## Li2AgSb [F-43m]
r2SCAN+rVV10 results
ΔE_f: -0.5 eV/atom

## RbTlBi₂S₄ [R3̄m, No. 166]
r2SCAN meta-GGA results
DOS effective mass of electrons m_de: 0.35 m₀
m*_e along the lightest axis: 0.19 m₀
electron effective mass in the heaviest direction: 1.86 m₀
splitting between the lowest and next conduction bands at the conduction band minimum: 0.49 eV
valence-band DOS effective mass: 1.80 m₀
smallest principal effective mass of holes: 0.95 m₀

## Li₆CaMg₂O₆ [R3̄, No. 148]
r2SCAN meta-GGA results
V/N: 9 Å^3/atom

## Ni₃Ga₄Si₃ [Im3̄m, No. 229]
a learned potential, at 300 K with vibrations, on a structure that the potential relaxed and DFT didn't results
MLIP atomic volume at room temperature with phonon contributions: 14.21 Å^3/atom